Computed values

mBEEF gives Ta<sub>2</sub>AlC in R3m, no. 160 a density of states within about 0.4 eV of the Fermi level of 0.301 states/eV per atom.